DFT results

hybrid DFT (HSE06) run on CdNa2O2 in Pna21 finished: calculated smallest valence-to-conduction band separation at the same k-point = 1.90 eV, density ρ = 4.41 g/cm³